Computed values

strontium titanium vanadium oxide Sr3TiV2O9 in P-3m1
functional: DFT (r2SCAN)
crystal density: 5.35 g/cm³
formation energy ΔEcp relative to the most competing phases: 1 meV per atom
energy of cohesion: 6.17 eV per atom
N(EF): 0.15 per eV per atom

ScGe3 in Cmcm
functional: DFT (r2SCAN)
crystal density: 5.91 g/cm³
formation energy ΔEcp relative to the most competing phases: 63 meV per atom
energy of cohesion: 4.30 eV per atom
N(EF): 0.31 per eV per atom

Rh2MnPb in Fm-3m
functional: DFT (r2SCAN)
crystal density: 12.10 g/cm³
formation energy ΔEcp relative to the most competing phases: 4 meV per atom
energy of cohesion: 4.52 eV per atom
N(EF): 0.32 per eV per atom

indium vanadium telluride In2VTe4 in P-3m1
functional: r2SCAN+rVV10
crystal density: 5.69 g/cm³
formation energy ΔEcp relative to the most competing phases: -5 meV per atom
energy of cohesion: 3.38 eV per atom